Computed values

## orthorhombic AgScMoO$_{5}$ (Pca2$_{1}$)
r2SCAN results
ρ: 5.37 g cm⁻³
formation energy with respect to competing phases: 42 meV per atom
cohesion energy: 5.63 eV/atom

## tetragonal Li$_{12}$AgTi$_{5}$Si$_{6}$O$_{29}$ (P4mm)
HSE06 results
remark: the magnetic order is undecided
maximum local moment m$_{max}$: 0.50 μB
saturation magnetization: 0.02 T

## cubic Cu$_{23}$BeAl$_{8}$ (Fm$\bar{3}$m)
r2SCAN results
ρ: 7.30 g cm⁻³
cohesion energy: 4.00 eV/atom
electronic density of states at the Fermi level N(E$_{F}$): 0.24 per eV per atom

## wolframite-type InVO4 (P2/c)
r2SCAN results
ΔE$_{f}$: -2.23 eV/atom

## rhombohedral Cr$_{3}$MnB$_{8}$ (R$\bar{3}$m)
r2SCAN results
ρ: 5.27 g cm⁻³
formation energy with respect to competing phases: 49 meV per atom
cohesion energy: 5.58 eV/atom
electronic density of states at the Fermi level N(E$_{F}$): 0.27 per eV per atom

## rhombohedral Ti$_{4}$Mo$_{13}$Re$_{3}$S$_{32}$ (R3m)
r2SCAN results
mean atomic volume: 18.2 Å^3/atom

## Ni2Sb2Se5 (P63/mmc)
r2SCAN+rVV10 results
mean atomic volume: 22.0 Å^3/atom

## Ba3Ti6Ta2O21 (P63/mcm)
r2SCAN results
mean atomic volume: 12.8 Å^3/atom

## Nb5Co3 (P4/mmm)
r2SCAN results
remark: the magnetic order is undecided
maximum local moment m$_{max}$: 1.73 μB
saturation magnetization: 0.51 T
abs(P(E$_{F}$)): 22 %
lowest energy among non-FM spin configurations, referenced to FM: 0.0 meV per magnetic atom

## rhombohedral Li$_{2}$GeIrO$_{6}$ (R3)
r2SCAN results
calculated energy band gap: 0.27 eV

## monoclinic MgB$_{12}$H$_{9}$ (C2/m)
HSE06 results
calculated minimum direct energy gap: 5.31 eV

## orthorhombic Sr$_{2}$PtGe (Amm2)
r2SCAN+rVV10 results
ρ: 6.55 g cm⁻³
formation energy with respect to competing phases: 36 meV per atom
cohesion energy: 4.31 eV/atom
electronic density of states at the Fermi level N(E$_{F}$): 0.52 per eV per atom

## tetragonal Cu$_{10}$ZnAl$_{7}$Ti$_{2}$Se$_{20}$ (I$\bar{4}$)
r2SCAN results
K$_{0}$: 71 GPa

## NiZnP2 (Cmcm), (021) surface, no spin
r2SCAN results
γ$_{surf}$: 0.63 J/m^2

## monoclinic Cu$_{4}$VO$_{4}$ (P2$_{1}$/m)
HSE06 results
calculated minimum direct energy gap: 2.16 eV
ρ: 6.09 g cm⁻³

## triclinic Li$_{2}$NiP$_{4}$O$_{12}$ (P$\bar{1}$)
HSE06 results
ΔE$_{f}$: -2.28 eV/atom